DFT results

At the r2SCAN+rVV10 level, Ba2YMnTe5 in Cmc2_1 shows a site moments (Mn) of 4.08 μB.
According to r2SCAN+U, CrVMoO6 in P42nm has a site moments (Cr) of 2.39 μB, a site moments (V) of 0.93 μB and a site moments (Mo) of 0.64 μB.
At the r2SCAN+rVV10 level, TlCrGeSe3 in P2_1/m shows a site moments (Cr) of 2.91 μB.
According to DFT-r2SCAN, YCo2GeP in I4mm has a site moments (Co) of 0.77 μB.